DFT results

KNaMoO<sub>4</sub> (P3m1, trigonal) by HSE06 → formation enthalpy -2.1 eV per atom
SrAg<sub>2</sub>F<sub>4</sub> (I4/mmm, tetragonal) by r2SCAN → formation enthalpy -2.5 eV per atom
Ruddlesden-Popper Sr<sub>2</sub>IrO<sub>4</sub> by r2SCAN → formation enthalpy -2.2 eV per atom
CoCrZrO<sub>5</sub> (P-1, triclinic) by r²SCAN+U → formation enthalpy -2.5 eV per atom
Co<sub>2</sub>IBr<sub>3</sub> (C2, monoclinic) by r²SCAN+U → formation enthalpy -0.6 eV per atom
YCo3Si (I4mm) by r2SCAN → formation enthalpy -0.3 eV per atom
ZrRu<sub>2</sub>O<sub>7</sub> (P2<sub>1</sub>/c, monoclinic) by r²SCAN+rVV10 → formation enthalpy -1.9 eV per atom
Ba3SrCa4Si4 (Pm) by r2SCAN → formation enthalpy -0.5 eV per atom
Sc4N (R-3m) by r2SCAN → formation enthalpy -0.9 eV per atom
PrScCdH<sub>7</sub> (C2/m, monoclinic), no spin by r²SCAN+rVV10 → formation enthalpy -0.4 eV per atom
Ca3Zn2S5 (Pmn21) by r2SCAN → formation enthalpy -1.8 eV per atom
CdZn<sub>2</sub>Te<sub>3</sub> (Cmc2<sub>1</sub>, orthorhombic) by HSE06 → formation enthalpy -0.6 eV per atom
Zn2AlO2(AsO4) (Pma2) by r²SCAN+rVV10 → formation enthalpy -2.0 eV per atom
Zr<sub>4</sub>TaB<sub>2</sub> (P2<sub>1</sub>/m, monoclinic) by r2SCAN → formation enthalpy -0.4 eV per atom
Ce<sub>2</sub>Co<sub>3</sub>P<sub>2</sub>N<sub>2</sub> (I4/mmm, tetragonal) by r²SCAN+rVV10 → formation enthalpy -1.0 eV per atom
Rh<sub>4</sub>Ga<sub>2</sub>P (P4/mmm, tetragonal) by r2SCAN → formation enthalpy -0.7 eV per atom